First-principles data

When RuAl(100)-Al surface carrying an atomic Cl adlayer (A = 1.07 nm²) is calculated with r²SCAN+rVV10//rev-vdW-DF2 (remark: not checked against measurements; at best metastable in rev-vdW-DF2; a forced packing, past saturation; lies above a mixture of thinner and denser layers in rev-vdW-DF2), the mean formation energy per adsorbate (13.0 per nm², against Cl2(g)) is -1.63 eV. We ran r²SCAN+rVV10 on an unsupported (100) nanosheet comprising 5 cationic layers of c-HfO2 (Fm-3m) (uncovered surfaces, symmetry kept fixed) (remark: not checked against measurements; keeps its phase only while its symmetry is held) and found that its mean bond length of O bound to 2 cations (at the surface) is 2.03 Å, its mean Bader charge of O bound to 2 cations (at the surface) is -1.26 e, its mean bond length of O bound to 4 cations (at the surface) is 2.22 Å and its mean Bader charge of O bound to 4 cations (at the surface) is -1.33 e. When gaseous GeH2Cl (name: chlorogermyl radical) is calculated with binary-encounter-Bethe (BEB) theory on Hartree-Fock orbitals with an ωB97M-V threshold (remark: not checked against measurements), the electron-impact ionization rate coefficient (Maxwellian electrons, kT = 2 eV) is 2.6e-16 m³/s, the electron-impact ionization rate coefficient (Maxwellian electrons, kT = 3 eV) is 1.9e-15 m³/s, the electron-impact ionization rate coefficient (Maxwellian electrons, kT = 5 eV) is 1.2e-14 m³/s and the electron-impact ionization rate coefficient (Maxwellian electrons, kT = 10 eV) is 5.8e-14 m³/s. When the aqueous cleavage of the Si-O bond of SiF3-OSO2OH (a cluster model of SiO2 in sulfuric acid) by water (3 additional explicit water molecules, pure water, associative mechanism) is calculated with r²SCAN-D4/SMD//B3LYP-D4 (remark: this method missed its lab check), the Gibbs energy of the reactant complex relative to the separated reactants (25 °C) is -62.5 kJ/mol, the Gibbs energy of the first transition state relative to the separated reactants (Si-O forms, 25 °C) is -50.9 kJ/mol, the Gibbs energy of the first intermediate relative to the separated reactants (adduct, 25 °C) is -62.6 kJ/mol, the Gibbs energy of the second transition state relative to the separated reactants (H transfer, 25 °C) is -53.9 kJ/mol, the Gibbs energy of the second intermediate relative to the separated reactants (adduct, 25 °C) is -76.8 kJ/mol and the Gibbs energy of the third transition state relative to the separated reactants (Si-O breaks, 25 °C) is -61.5 kJ/mol.